Calculated properties

DFT (PBEsol) predicts that the (110) surface plane of Ba3Mg4La (space group P4/mmm) (11.7 Å film) has a density of states within about 0.2 eV of the Fermi level of 1.210 states/eV per atom.